DFT results

Within PBEsol, In incorporated on the Sn sublattice (In_Sn) (site 1 of 3) in Sn3GeO8 [P2] (1 of 6 replaced) is found to have a substitution energy of 2.2 eV.